First-principles data

| crystal | symmetry | case | method | volume [Å³/atom] |
|---|---|---|---|---|
| triclinic Ag<sub>15</sub>MgCd<sub>8</sub>AlGe<sub>7</sub>Se<sub>32</sub> | P1 | - | HSEsol | 25.7 |
| ZnPt2Ru3O12 | Cmmm | - | r2SCAN meta-GGA | 10.7 |
| trigonal Hf<sub>4</sub>C<sub>3</sub>Sb<sub>2</sub> | P-3m1 | spin-unpolarized | r2SCAN meta-GGA | 17.6 |
| tetragonal KLu<sub>2</sub>Sc<sub>3</sub>Ir<sub>4</sub>Au<sub>2</sub> | P4/mmm | - | r2SCAN meta-GGA | 19.2 |